Computed values

MVS predicts that Ga3Co2Fe in P4/mmm, tetragonal (+3% (001) biaxial strain) has a calculated energy gap of 0.00 eV.
DFT-PBEsol gives AlMnBi2O6 in P4/mmm, tetragonal a calculated energy gap of 0.00 eV.